Formula, Symmetry, Case, Functional, Remark, Calculated bandgap energy [eV]
As3AlB2N6, Amm2, -, DFT (LDA), -, 0.00
Cd3SeTe2, I-4m2, -, PBE0@PBE, "doubtful: the k-mesh, or the interpolation on it, may be too coarse", 2.00
CoPdPt2Ge2Si2, I4mm, +1.5% (001) biaxial strain, revPBE, -, 0.00
PbCaTi2O6, P4/mmm, -, DFT-HSE06, -, 3.30
Hf3ZrN2, Amm2, -, PW91, -, 0.00
CaMg2Sb2, P-3m1, -, HSE06@PBE, -, 1.33
Li2CoMn3O8, R3m, -, vdW-DF-cx, -, 0.00
ordered Sn0.125Ge0.625Si0.25, P3m1, "ordered, space group P3m1, 10% unlike pairs", DFT (LDA), -, 0.00